{"compound": "a-SiO2 (4.1 OH/nm²)", "system": "reaction O-H* + HfCp(NMe2)3 → O-Hf(C5H5)(NMe2)2* + HNMe2 (HfCp(NMe2)3 = (cyclopentadienyl)tris(dimethylamido)hafnium) at a full inhibitor layer of butyl(dimethylamino)dimethylsilane (bound by SiMe2(nBu)(NMe2) + H* → SiC6H15* + C2H7N; 2.1 per nm²), less one molecule per cell,, 1.45 nm² supercell", "method": "r²SCAN+rVV10", "remark": "an unconfirmed saddle; one patch of a glass that a learned potential made; the slab has a lower form", "length of the reacting H–N bond in the transition-state structure [Å]": 1.31, "length of the reacting Hf–O bond in the transition-state structure [Å]": 3.75, "length of the reacting O–H bond in the transition-state structure [Å]": 1.18, "length of the reacting Hf–N bond in the transition-state structure [Å]": 2.17}
{"compound": "a-Al2O3 (7.2 OH/nm²)", "system": "reaction O-H* + Mo(NtBu)2(NMe2)2 → O-Mo(NtBu)2(NMe2)* + HNMe2 (Mo(NtBu)2(NMe2)2 = bis(tert-butylimido)bis(dimethylamido)molybdenum) at a full inhibitor layer of ethanol (bound by EtOH + OH* → C2H5O* + H2O; 5.4 per nm²), 1.11 nm² supercell", "method": "r²SCAN+rVV10", "remark": "a surface atom is drawn up, over an unknown barrier; an unconfirmed saddle; one patch of a glass that a learned potential made; the slab has a lower form", "length of the reacting H–N bond in the transition-state structure [Å]": 1.37, "length of the reacting Mo–O bond in the transition-state structure [Å]": 2.45, "length of the reacting O–H bond in the transition-state structure [Å]": 1.12, "length of the reacting Mo–N bond in the transition-state structure [Å]": 2.18}
{"compound": "amorphous Si3N4 film surface with NH2 and NH site densities of 4.3 and 4.3 nm⁻², respectively", "system": "reaction N-H* + HfCp(NMe2)3 → N-Hf(C5H5)(NMe2)2* + HNMe2 (HfCp(NMe2)3 = (cyclopentadienyl)tris(dimethylamido)hafnium) at a full inhibitor layer of CF3COOH (bound by CF3COOH + NH2* → C2O2F3* + NH3; 3.4 per nm²), less one molecule per cell,, 1.16 nm² supercell", "method": "r²SCAN+rVV10", "remark": "an unconfirmed saddle; one patch of a glass that a learned potential made; the slab has a lower form", "d_short(H-N) of the reacting pairs at the TS [Å]": 1.02, "reacting H-N distance at the transition state (longer of two) [Å]": 2.16, "d_short(Hf-N) of the reacting pairs at the TS [Å]": 2.27, "reacting Hf-N distance at the transition state (longer of two) [Å]": 2.90}
{"compound": "a-HfO2 (6.7 OH/nm²)", "system": "reaction O-H* + Hf(NEtMe)4 → O-Hf(NEtMe)3* + HNEtMe (Hf(NEtMe)4 = tetrakis(ethylmethylamido)hafnium) at a full inhibitor layer of bis(dimethylamino)dimethylsilane (bound by SiMe2(NMe2)2 + H* → SiC4H12N* + C2H7N; 1.7 per nm²), less one molecule per cell,, 1.19 nm² supercell", "method": "r²SCAN+rVV10", "remark": "one patch of a glass that a learned potential made; other bonds change too", "length of the reacting H–N bond in the transition-state structure [Å]": 1.23, "length of the reacting Hf–O bond in the transition-state structure [Å]": 2.25, "length of the reacting O–H bond in the transition-state structure [Å]": 1.22, "length of the reacting Hf–N bond in the transition-state structure [Å]": 2.17}